Calculations on HfSnO4 [P2_1/c] with SevenNet-l3i5+D3(BJ) (machine-learned potential) yield a volume of 12.5 Å³ per atom.
Calculations on perovskite barium stannate with DFT-PBE yield a calculated band-gap energy of 0.88 eV. Experiment gives it a band gap of 3.1 eV (perovskite).
With HSE06@PBE, we obtain for a two-dimensional crystal of BiSbTe3 a calculated direct band gap of 1.417 eV.
Calculations on ordered YTa0.5Nb0.5O4 [P-1] (2/2 SL) with RPBE (remark: doubtful: it includes the strain energy of another functional's geometry) yield an E_f of -3.11 eV/atom.
Calculations on h-scandium nitride [P6_3/mmc] with DFT-PBEsol yield an electron effective mass m* of 0.33 m0.
With SevenNet-l3i5 (machine-learned potential), we obtain for VGeSi [F222] an E_f of -0.30 eV/atom.
With PW91, we obtain for ordered LiTa0.5Nb0.5NCl [P3m1] (2/2 SL) a density of electronic states g(E) within roughly 0.4 eV on either side of the Fermi level of 0.406 states/eV per atom.
With MACE-MPA-0 (machine-learned potential), we obtain for ordered TaZrSi1.5Ge0.5 [Pm] (remark: doubtful: it relaxed to a cell whose proportions differ from the given one's by over 8%) a bulk modulus B0 of 124 GPa.
With GFN1-xTB (tight binding), we obtain for ordered MoS0.75SeTe0.25 [P3m1] (remark: doubtful: it relaxed to a cell whose proportions differ from the given one's by over 8%) a volume of 19.1 Å³ per atom.
With revTPSS, we obtain for ordered AlAs0.5Sb0.5 [R3m] an E_f of -0.23 eV/atom.
Calculations on Ti2Mo2CN3 [P3m1] with DFT-PBEsol yield a volume of 9.8 Å³ per atom.
With DFT-PBE, we obtain for ordered SiTe0.5S1.5 [C2] a lattice parameter a of 10.45 Å, a b lattice parameter of 5.749 Å, a c-axis length of 6.147 Å, a ρ of 2.923 g/cm3, an avg. NN distance rNN of 2.221 Å and an angle between the a and c axes of the conventional cell of 120.5 °.
Calculations on a two-dimensional crystal of gallium selenide (2L, θ = 180°, Se-over-hollow registry) with PBE+D3(BJ) yield a calculated direct band gap of 1.506 eV.
Calculations on ordered AgGaSe0.5S0.5Te [P3m1] (1/1 SL) with DFT-PBE (remark: doubtful: it includes the strain energy of another functional's geometry) yield an E_f of -0.11 eV/atom.
With DFT-PBEsol, we obtain for AgAuNi2Pd2Sn2 [P3m1] (2/2 SL) a ρ of 10.18 g/cm3, an avg. NN distance rNN of 2.505 Å, a lattice parameter a of 3.990 Å, a c-axis length of 20.64 Å, an average distance d_avg from Au to the 8 nearest atoms of 2.742 Å and an average distance d_avg from Ag to the 8 nearest atoms of 2.774 Å.
Calculations on a two-dimensional crystal of thallium(I) oxide with DFT-r2SCAN yield an E_f of -0.66 eV/atom.